DFT results

Q: What does r2SCAN+rVV10 give for TaNbTe<sub>4</sub> (space group #1)?
A: The ΔE<sub>f</sub> is -0.5 eV atom⁻¹.

Task: estimate the r²SCAN result for BaNi<sub>2</sub>Zn<sub>9</sub> (space group #141).
Answer: ΔE<sub>f</sub> -0.2 eV atom⁻¹

Task: estimate the r²SCAN result for LiDy6S8 (space group Fm-3m).
Answer: ΔE<sub>f</sub> -2.3 eV atom⁻¹

Task: estimate the r²SCAN result for NaMoO<sub>3</sub>F (space group #11).
Answer: ΔE<sub>f</sub> -2.4 eV atom⁻¹

Task: estimate the r2SCAN+U result for CuMn2O5 (space group C2/c).
Answer: ΔE<sub>f</sub> -1.5 eV atom⁻¹

Q: What does r2SCAN+rVV10 give for BaAs<sub>2</sub>P (space group #5)?
A: The ΔE<sub>f</sub> is -0.8 eV atom⁻¹.

Q: What does r²SCAN give for TaMoN (space group #129)?
A: The ΔE<sub>f</sub> is -0.9 eV atom⁻¹.

Task: estimate the r²SCAN result for CaCdGe (space group P-62m).
Answer: ΔE<sub>f</sub> -0.6 eV atom⁻¹